Simulation summary

crystal  system  functional  remark  S-H bond length (charge state 0) [Å]  harmonic S-H stretch wavenumber (charge state 0) [cm-1]  anharmonic S-H stretch wavenumber (charge state 0) [cm-1]  harmonic S-D stretch wavenumber (charge state 0) [cm-1]  anharmonic S-D stretch wavenumber (charge state 0) [cm-1]
Si dangling bond (backed by two C and one N) with added SH near the interface of nitrided SiO2 on 4H-SiC(11-20)  0.7 Å deep in the 4H-SiC, measured from interface 1  DFT (r2SCAN)  one site in one model; its depth differs with its charge; this method missed its lab check  1.345  2642  2537  1897  1843